DFT results

Q: What does r2SCAN+rVV10 give for cubic In3 N4 Y1 (#221)?
A: The volume is 13.2 Å³/atom.

Q: What does DFT-PBE give for orthorhombic Co1 Fe1 In1 Zr2 (#65)?
A: The volume is 17.5 Å³/atom.